{"compound": "Bi3SbTe6", "system": "neutral tellurium-site vacancy (V_{Te}) (site 1 of 6) in a sheet, 20-atom cell", "method": "HSE06@PBE", "calculated largest energy gap near the Fermi level [eV]": 0.610, "calculated occupied-unoccupied gap [eV]": 0.610}
{"compound": "antiperovskite PbCa3O", "system": "substitutional cadmium impurity at the lead site (Cd_{Pb}), 1 in 8", "method": "DFT-PBEsol", "remark": "doubtful", "substitution energy E_sub [eV]": 1.43}
{"compound": "GaP(0001) slab", "space_group": "R-3m, No. 166", "system": "6.3 Å film", "method": "DFT (LDA)", "E_surf [J/m²]": 1.11, "experimental value": "GaP (F-43m): surface energy 1.5 J/m² (single crystal, (110) face, indentation bend fracture)"}
{"compound": "PtSn4", "space_group": "Ccce", "system": "(110) surface, 11.2 Å film", "method": "DFT-PBEsol", "E_surf [J/m²]": 0.76}